First-principles data

GGA-PBEsol predicts that AgAl7 in Cmmm (remark: without LO-TO splitting) has a highest zone-center phonon of 327 cm⁻¹.
GGA-PBEsol gives trigonal Cd<sub>3</sub>Mg<sub>3</sub>S<sub>2</sub>Se<sub>4</sub> in No. 164 (remark: without LO-TO splitting) a highest zone-center phonon of 320 cm⁻¹.
GGA-PBEsol gives tetragonal EuGe<sub>3</sub>Pd in No. 107 (at the lattice parameters of EuNiGe<sub>3</sub>) (remark: without LO-TO splitting) a highest zone-center phonon of 284 cm⁻¹.
GGA-PBEsol gives hexagonal AlCNbZr in No. 187 (remark: without LO-TO splitting) a highest zone-center phonon of 616 cm⁻¹.
r²SCAN predicts that cubic AlBa<sub>2</sub>NbO<sub>6</sub> in No. 225 (uniaxial strain ∥ [111]: +1%) (remark: without LO-TO splitting) has a highest zone-center phonon of 754 cm⁻¹.
GGA-PBEsol gives cubic Pd<sub>7</sub>Sr in No. 225 (remark: without LO-TO splitting) a highest zone-center phonon of 229 cm⁻¹.
GGA-PBEsol gives cubic Al<sub>4</sub>ScY in No. 216 (remark: without LO-TO splitting) a highest zone-center phonon of 432 cm⁻¹.
PET-MAD-S 1.6 (machine-learned potential) predicts that TiCuGaAl in Pmmm (on the lattice of HfCuGaAl) (remark: without LO-TO splitting) has a highest zone-center phonon of 307 cm⁻¹.
GGA-PBEsol predicts that orthorhombic Al<sub>2</sub>RhRu<sub>2</sub>Ti in No. 65 (uniaxial strain ∥ [010]: +1.2%) (remark: without LO-TO splitting) has a highest zone-center phonon of 339 cm⁻¹.
HSE predicts that tetragonal Cl<sub>4</sub>CrRb<sub>2</sub> in No. 139 (remark: without LO-TO splitting) has a highest zone-center phonon of 282 cm⁻¹.
r²SCAN gives monoclinic LaNbS<sub>4</sub> in No. 13 (remark: without LO-TO splitting) a highest zone-center phonon of 419 cm⁻¹.
HSE predicts that tetragonal AlW<sub>3</sub> in No. 123 (remark: without LO-TO splitting) has a highest zone-center phonon of 353 cm⁻¹.
PET-OMat-S (machine-learned potential) gives rhombohedral Hf<sub>2</sub>NSn in No. 160 (remark: without LO-TO splitting) a highest zone-center phonon of 477 cm⁻¹.
GGA-PBEsol predicts that cubic Pd<sub>3</sub>RuSi<sub>8</sub> in No. 221 (remark: without LO-TO splitting) has a highest zone-center phonon of 383 cm⁻¹.
PET-MAD-S 1.6+D3(BJ) (machine-learned potential) predicts that ZnPInS4 in Imma (remark: without LO-TO splitting) has a highest zone-center phonon of 372 cm⁻¹.
GGA-PBEsol predicts that orthorhombic Mg<sub>5</sub>S<sub>3</sub>SeTe in No. 44 (P = 2 GPa) (remark: without LO-TO splitting) has a highest zone-center phonon of 382 cm⁻¹.